First-principles data

## TaNbC<sub>2</sub> (P-6m2), +1% uniaxial strain along [11-20]
PET-OMat-S (machine-learned potential) results
strain energy: 0.125 meV/atom
uniaxial stress (tension positive): 0.389 GPa

## Fe<sub>3</sub>GaBi (R-3m), +0.8% biaxial strain in the (0001) plane
PET-OMat-S (machine-learned potential) results
strain energy: 1.158 meV/atom
average in-plane stress (tensile positive): 1.439 GPa

## Ta<sub>2</sub>Co (I4/mcm), +1% biaxial strain in the (001) plane
SevenNet-l3i5 (machine-learned potential) results
strain energy: 2.652 meV/atom
average in-plane stress (tensile positive): 2.713 GPa

## EuGeN<sub>2</sub> (P3m1), +2% biaxial strain in the (0001) plane
PET-OMat-S (machine-learned potential) results
strain energy: 2.532 meV/atom
average in-plane stress (tensile positive): 0.729 GPa

## CoMnO3 (R-3), -0.8% biaxial strain in the (0001) plane
MACE-MPA-0 (machine-learned potential) results
remark: not the ground state
strain energy: 1.267 meV/atom
average in-plane stress (tensile positive): -2.460 GPa

## WMo<sub>2</sub>N<sub>3</sub> (P-6m2), -1% biaxial strain in the (11-20) plane
PET-OMat-S (machine-learned potential) results
strain energy: 4.068 meV/atom
average in-plane stress (tensile positive): -6.666 GPa

## Na<sub>2</sub>PdC<sub>2</sub> (P-3m1), +2.4% biaxial strain in the (0001) plane
PET-OMat-S (machine-learned potential) results
strain energy: 4.131 meV/atom
average in-plane stress (tensile positive): 1.391 GPa

## Mg<sub>6</sub>ZnO<sub>7</sub> (R-3m), -1.2% biaxial strain in the (0001) plane
rigid-ion Morse (force field) results
strain energy: 3.078 meV/atom
average in-plane stress (tensile positive): -4.434 GPa

## tin disulfide (Fd-3m), -1% uniaxial strain along [110]
DFT (PBEsol) results
strain energy: 0.524 meV/atom
uniaxial stress (tension positive): -0.730 GPa

## BiAlO<sub>3</sub> (R3m), +1.2% biaxial strain in the (0001) plane
revPBE results
strain energy: 3.308 meV/atom
average in-plane stress (tensile positive): 3.657 GPa

## Hf<sub>3</sub>Al<sub>3</sub>C<sub>5</sub> (P6<sub>3</sub>/mmc), +2% biaxial strain in the (10-10) plane
SevenNet-l3i5 (machine-learned potential) results
strain energy: 11.19 meV/atom
average in-plane stress (tensile positive): 7.247 GPa

## W3MoO12 (P4), -1% biaxial strain in the (100) plane
DFT (PBEsol) results
strain energy: 1.572 meV/atom
average in-plane stress (tensile positive): -1.904 GPa

## t-zirconia, -0.5% biaxial strain in the (001) plane
SevenNet-l3i5 (machine-learned potential) results
strain energy: 0.957 meV/atom
average in-plane stress (tensile positive): -2.620 GPa

## Ti<sub>4</sub>GeSi<sub>7</sub> (C2), +2.4% uniaxial strain along [001]
PET-OMat-S (machine-learned potential) results
strain energy: 8.048 meV/atom
uniaxial stress (tension positive): 7.098 GPa

## PtNiGe2 (Pmn21), -1% biaxial strain in the (001) plane
PET-OMat-S (machine-learned potential) results
strain energy: 1.745 meV/atom
average in-plane stress (tensile positive): -1.842 GPa

## CeNi<sub>4</sub>Si (Cmmm), +0.75% biaxial strain in the (001) plane
DFT (PBE) results
strain energy: 1.234 meV/atom
average in-plane stress (tensile positive): 1.698 GPa